First-principles data

| compound | case | theory | remark | result |
|---|---|---|---|---|
| clean m-HfO$_2$($\bar{1}$11) | C atom (in C9H24HfN3; bonded to 2 H, N and C; one of 3 alike) of the adsorbed product of the step Hf(NEtMe)4 → Hf(NEtMe)3* + NEtMe*, adsorbed at a surface density of 0.76 × 10¹⁴ per cm² | PBEsol ΔSCF on r²SCAN+rVV10 geometries | its lab check passed, but had no case like this; the product may have lower forms | binding energy E$_b$ of the carbon 1s level with respect to the vacuum level of the surface without adsorbates (calibrated to one measured line) 291.01 eV |
| Σ29 (423)[11-2] symmetric tilt grain boundary in bcc Mo | - | r2SCAN | - | closest Mo-Mo approach 2.39 Å |